[r2SCAN + SOC] AuInTe2 (space group I-42m), hole carriers: Seebeck coefficient at 900 K (doping 1e+18 per cm³) = 737 μV/K, Seebeck coefficient at 900 K (doping 1e+19 per cm³) = 544 μV/K, Seebeck coefficient at 900 K (doping 1e+20 per cm³) = 346 μV/K, Seebeck coefficient at 900 K (doping 1e+21 per cm³) = 156 μV/K
[HSE06 + SOC] barium metavanadate (space group C2/m), conduction-band electrons (remark: The electrons are so heavy that they may hop rather than move in bands, which the calculation assumes): Seebeck coefficient at 900 K (doping 1e+18 per cm³) = -901 μV/K, Seebeck coefficient at 900 K (doping 1e+19 per cm³) = -703 μV/K, Seebeck coefficient at 900 K (doping 1e+20 per cm³) = -504 μV/K, Seebeck coefficient at 900 K (doping 1e+21 per cm³) = -304 μV/K
[r2SCAN + SOC] Sn2Te5 (space group C2/m), hole carriers (remark: The undoped crystal's own electrons and holes change the coefficient by 10 μV/K or more up to 10¹⁸ per cm³ at 300 K, up to 10¹⁹ at 600 K and up to 10¹⁹ at 900 K, and the second set's often at heavier doping and lower temperature too. Those values hang on the gap, and on giving electrons and holes the same relaxation time. r2SCAN usually makes a gap too narrow. HSE06 gives these bands a gap of 0.32 eV): Seebeck coefficient at 900 K (doping 1e+18 per cm³) = 65 μV/K, Seebeck coefficient at 900 K (doping 1e+19 per cm³) = 133 μV/K, Seebeck coefficient at 900 K (doping 1e+20 per cm³) = 134 μV/K, Seebeck coefficient at 900 K (doping 1e+21 per cm³) = 94 μV/K
[r2SCAN + SOC] BaAu2S2 (space group I41/amd), electrons: Seebeck coefficient at 900 K (doping 1e+18 per cm³) = -614 μV/K, Seebeck coefficient at 900 K (doping 1e+19 per cm³) = -417 μV/K, Seebeck coefficient at 900 K (doping 1e+20 per cm³) = -226 μV/K, Seebeck coefficient at 900 K (doping 1e+21 per cm³) = -81 μV/K
[r2SCAN + SOC] InAlO3 (space group Pnma), hole carriers: Seebeck coefficient at 900 K (doping 1e+18 per cm³) = 881 μV/K, Seebeck coefficient at 900 K (doping 1e+19 per cm³) = 683 μV/K, Seebeck coefficient at 900 K (doping 1e+20 per cm³) = 485 μV/K, Seebeck coefficient at 900 K (doping 1e+21 per cm³) = 288 μV/K
[r2SCAN + SOC] Y2Cl3 (space group C2/m), holes (remark: The undoped crystal's own electrons and holes change the coefficient by 10 μV/K or more up to 10¹⁸ per cm³ at 600 K and up to 10²⁰ at 900 K, and the second set's often at heavier doping and lower temperature too. Those values, of which some even have their sign reversed, hang on the gap, and on giving electrons and holes the same relaxation time. r2SCAN usually makes a gap too narrow. HSE06 gives these bands a gap of 1.22 eV): Seebeck coefficient at 900 K (doping 1e+18 per cm³) = -300 μV/K, Seebeck coefficient at 900 K (doping 1e+19 per cm³) = 30 μV/K, Seebeck coefficient at 900 K (doping 1e+20 per cm³) = 354 μV/K, Seebeck coefficient at 900 K (doping 1e+21 per cm³) = 164 μV/K
[r2SCAN + SOC] TlErS2 (space group R-3m), conduction-band electrons: Seebeck coefficient at 900 K (doping 1e+18 per cm³) = -733 μV/K, Seebeck coefficient at 900 K (doping 1e+19 per cm³) = -535 μV/K, Seebeck coefficient at 900 K (doping 1e+20 per cm³) = -338 μV/K, Seebeck coefficient at 900 K (doping 1e+21 per cm³) = -153 μV/K
[r2SCAN + SOC] K2AgNbS4 (space group Fddd), holes: Seebeck coefficient at 900 K (doping 1e+18 per cm³) = 764 μV/K, Seebeck coefficient at 900 K (doping 1e+19 per cm³) = 566 μV/K, Seebeck coefficient at 900 K (doping 1e+20 per cm³) = 368 μV/K, Seebeck coefficient at 900 K (doping 1e+21 per cm³) = 181 μV/K